Simulation summary

[RPBE on r2SCAN geometries] cubic nickel monoaluminide (NiAl) (Pm-3m), dissolved Fe, rich limits set by the pure elements or spontaneous vacancies, ignoring other compounds (remark: the same calculation in r2SCAN missed its lab check; this route is in doubt): equilibrium activation energy Q for diffusion via Ni vacancies in the Ni-rich limit, measured from its lowest-energy site = 4.18 eV, Q (V_Ni mechanism, equilibrium, Al-rich, from the most stable site) = 2.52 eV